Calculated properties

Within rev-vdW-DF2, Al(CH₃CH(CH₂)CH₃)3F* ⟶ Al(CH₃CH(CH₂)CH₃)2F* + CH₃CH(CH₂)CH₃* over Al-terminated D023-ZrAl₃(110) (remark: this method missed its lab check) is found to have an activation barrier relative to the adsorbed reactant of 0.64 eV. atomic N on the stepped Ir(211) surface (the most weakly bound atom of an adsorbed layer of 9.6 N atoms/nm² (7 per cell), with the others left on the surface, most stable site) was studied in rev-vdW-DF2 (remark: metastable, as a structure with two adatoms bonded lies lower), where its N vibrational frequency (lowest of three modes, frozen lattice) equals 452 1/cm, its N vibrational frequency (second highest of three modes, frozen lattice) equals 523 1/cm and its highest of three vibrational eigenfrequencies with only the N atom free to move equals 570 1/cm. The reaction O-H* + O-Si(SiCl3)Cl2* → (O)2Si(SiCl3)Cl* + HCl (later ligand exchange; following O-H* + Si2Cl6 → O-Si(SiCl3)Cl2* + HCl; the grafted Si is bonded to one OH of the surface; SiCl3 = trichlorosilyl) on hydroxylated m-HfO₂(1̄11) with 2.3 terminal and 2.3 bridging OH per nm² (1.31 nm² supercell) was studied in RPBE//r2SCAN+rVV10 (remark: r2SCAN+rVV10 missed its lab check on barriers; a surface group had already gained or lost an atom, unlike in the equation; the saddle covers only part of the step; the starting fragment isn't quite the equation's), where its activation energy equals 0.96 eV and its effective activation barrier E_eff (maximum height of any state above any preceding state, desorption included) equals 0.96 eV. Within PBEsol, the band of the O-H stretch of weakly hydrogen-bonded OH bonded to Si (2 modes per cell) at the reacting site after the step Ta-O-H* + HfCl4 → Ta-O-HfCl3* + HCl (earlier: TaCl5 binds at O-H and loses Cl as HCl, then H2O replaces the grafted group's Cl with OH, releasing HCl (four times)) on α-cristobalite SiO2(101) with 4.9 single silanols per nm² (1.6 nm² cell) (remark: the product may have lower forms) is found to have a mean internuclear distance r of the bonds taking part in the stretch of 0.982 Å. Within r2SCAN+rVV10, the band of the bend of GeH bonded to Ge and two Si (the lower in wavenumber of 2 such; one mode per cell) at the reacting site after the step H2O(g) → OH* + H* (at the two atoms of one dimer (bare Ge and bare Ge)) on otherwise H-passivated Si(001)-(2×1) surface (cell area 2.4 nm²) (remark: not checked against measurements; the product may have lower forms) is found to have an absolute IR intensity A per cell (E-field perpendicular to the surface) of 0.5 km/mol. Within PBEsol, Sc+W co-substituted HfO₂ with the tetragonal P42/nmc structure (cation-site fractions: 12.5% Sc, 6.25% W) (no applied stress, one SQS realization with cell contents Hf₂₆Sc₄W₂O₆₄) (remark: not checked against measurements; the tetragonal cell is distorted, and is tetragonal only on average) is found to have a theoretical bandgap (counting any defect levels) of 2.98 eV. A Mn-on-Hf substitution in zircon-type HfSiO₄ (charge 0, spin 3/2, about C2v symmetry, nucleus: O with 1 Si at 1.65 Å, 1 Mn at 1.92 Å and 1 Hf at 2.37 Å, 1.92 Å from the atom with the most spin, mean of 2 alike) was studied in HSE06, where its isotropic hyperfine parameter a for ¹⁷O equals 2.79 MHz, its anisotropic ¹⁷O hyperfine coupling constant b (A∥ = a + 2b) equals 3.19 MHz, its ¹⁷O quadrupole coupling constant equals -5.44 MHz, its η_EFG equals 0.83, its net spin within the atom's Voronoi cell equals -0.004 electrons and its atomic s spin population ρs (PAW sphere) equals -0.002 electrons. Within LDA on r2SCAN+rVV10 geometries, an isolated slab with 4 metal-atom layers built from bulk non-polar Pbcn Hf₀.₅Zr₀.₅O₂ in the (110) orientation (cations ordered in alternating Hf and Zr planes, 3 H₂O added to each face of the 39 Å² surface cell, Miller indices for a 5.0 × 5.7 × 5.2 Å cell) (remark: not checked against measurements; it may have no barrier to the lower form; only metastable) is found to have an energy above the monoclinic bulk (space group P21/c), with H₂O referenced to the free molecule at 0 K of 7.8 meV per cation. Within LAK on r2SCAN geometries, an O atom (bonded to 1 In and 2 Ga; to 1 In, 2 Ga and 1 Zn without the defect; 2.64 Å from the defect) at an O vacancy (charge +2; the missing O was bonded to 2 In, 1 Ga and 1 Zn; nearest metals In at 2.3 Å, In at 2.5 Å, Ga at 2.5 Å, Zn at 2.5 Å and In at 3.3 Å) in amorphous InGaZnO_x (In/Ga/Zn molar ratio 1/2/1) (remark: such values missed their lab check; a learned potential made the glass) is found to have a C_Q(¹⁷O) of 3.97 MHz. A surface Si atom (bonded to 4 Ni and Si, and to N of the adsorbate; 0.1 Å above the adsorbate-free surface's top heavy atom) beside intact adsorbed SiH3(NEt2) on clean NiSi(010) (Pnma setting, b the shortest axis) (θ = 0.89 nm⁻²) was studied in PBEsol ΔSCF on r2SCAN+rVV10 geometries (remark: its lab check passed, but had no case like this; the thin slab distorts; the surface is metastable, as it has a lower form), where its Si 2p3/2 core-level binding energy relative to EF (calibrated against one experimental peak) equals 100.35 eV and its ΔBE(Si 2p3/2) vs. the substrate peak equals 0.58 eV. the transition state in the aqueous cleavage of the Si-H bond of Si(OSiH3)2(SiH3)-H (a cluster model of silicon's native oxide) by acid hydrolysis with H3O⁺ (3 further explicit waters, etchant at 1 mol/L, direct path with no adduct; at this point: Si-O forms, Si-H breaks and 3 H transfers) was studied in ωB97M-V/SMD//B3LYP-D4, where its Si(central)–H(leaving) Wiberg index equals 0.38, its IAO partial charge of the central Si equals 1.36 e, its leaving-hydrogen IAO charge equals -0.25 e and its Si-O Wiberg bond order (forming bond) equals 0.39. Within r2SCAN, interstitial C in monoclinic ZrO2 [P21/c] (net spin 1 μB at charge -1 and 0 μB at charge -2, in a metastable form at charge -1) (remark: one charge is never the lowest (negative U); the host also self-traps holes; from an extrapolated curve; such barriers missed their lab check, and real ones can be far lower) is found to have a classical thermal barrier for hole capture from the 1D configuration-coordinate model, starting charge state -2 of 0.70 eV. Within r2SCAN ΔSCF on r2SCAN+rVV10 geometries, an F atom (in C4F4; bonded to C; F-C 1.31 Å; one of 2 alike) of reacted hexafluorobutadiene (split into 2 × F (on Al) and C4F4 (on Al and Ni)) on clean NiAl(110) surface (θ = 1.08 nm⁻²) (remark: not checked against measurements; other products may be lower) is found to have a ΔEB(F 1s) + Φ(adsorbate-free surface), relative to gaseous C₄F₆ F bonded to C at 1.31 Å of -2.52 eV, an initial-state part of the F 1s shift (relative to F bonded to C in gaseous C4F6, F-C 1.31 Å, after adding the adsorbate-free surface's work function) of -0.15 eV and a final-state (screening) part of the F 1s shift (relative to F bonded to C in gaseous C4F6, F-C 1.31 Å, after adding the adsorbate-free surface's work function) of -2.37 eV. Within r2SCAN on r2SCAN+rVV10 geometries, a Hf atom (bonded to 4 Br, and to F of the surface) of intact adsorbed HfBr4 on β-Si₃N₄(0001) carrying 6.0 F nm⁻² and 6.0 NH nm⁻² (θ = 0.67 nm⁻²) is found to have a ground-state QTAIM charge of Hf of 2.21 e, a q_Bader(Hf) with the core hole (hole charge included) of 2.10 e and a core-hole-induced increase in the adsorbate's Bader electron count (overestimates CT) of 0.08. One impact of a neutral 50 eV Ar atom on clean TiN(100) (incident at 55° from the normal, on a line that passes 1.00 Å from N at the top and 0.68 Å from Ti 0.2 Å below the top, slab at 0 K, at the moment of the greatest force on the projectile) was studied in r2SCAN (remark: not checked against measurements; one trajectory, not a mean), where its potential energy with respect to the substrate at rest and the projectile at infinite separation equals 18.27 eV. An O atom (bonded to 2 Ga and 1 Zn; 3.65 Å from the defect) at an O vacancy holding one H (charge +1; as H on metal; the missing O was bonded to 2 Ga and 1 Zn; nearest metals Ga at 1.9 Å, Zn at 2.0 Å, Ga at 2.5 Å, Ga at 2.5 Å and Zn at 3.5 Å) in amorphous Ga-Zn-O with Ga:Zn = 2:1 was studied in r2SCAN (remark: such values missed their lab check; a learned potential made the glass; includes a lasting rearrangement of the glass), where its C_Q(¹⁷O) equals 5.39 MHz and its quadrupolar asymmetry equals 0.45.